Simulation summary

[PBEsol (partly with r²SCAN force constants) + T-matrix and Boltzmann transport] ZnInGaO4 (R3m), Nb_Zn, ordered model, charge +3, no free-carrier scattering, 1e20 defects/cm³ (remark: the same calculation in r2SCAN missed its lab check on dopants that give free carriers; the defect's scattering is probably a little low; the real, disordered material conducts heat much less well): mean defect scattering rate of 0.5 THz phonons = 0.094 ns⁻¹, mean defect scattering rate of 1 THz phonons = 1.7 ns⁻¹, mean defect scattering rate of 1.5 THz phonons = 14 ns⁻¹, mean defect scattering rate of 2 THz phonons = 160 ns⁻¹, mean defect scattering rate of 3 THz phonons = 57 ns⁻¹, mean defect scattering rate of 4 THz phonons = 90 ns⁻¹
[transition-state theory on HSE06-D3(BJ)//r²SCAN+rVV10] dried amorphous SiO2, with strained, exposed Si and 1.4 free OH per nm², reaction SiHCl3 → SiHCl2* + Cl* (opening one of the surface's Si-O bonds), 1.45 nm² cell, gas at 10 Pa (remark: r2SCAN+rVV10 missed its lab check on sticking probabilities; one patch of a glass that a learned potential made; the product can fall back, so it assumes a further step that takes 1 s; the slab has a lower form): log10 of the site-normalised net rate (s⁻¹) at 150 °C, parallel reactions not considered = 2.2, log10 of the site-normalised net rate (s⁻¹) at 250 °C, parallel reactions not considered = 0.3, log10 of the site-normalised net rate (s⁻¹) at 350 °C, parallel reactions not considered = -1.8, log10 of the site-normalised net rate (s⁻¹) at 450 °C, parallel reactions not considered = -3.3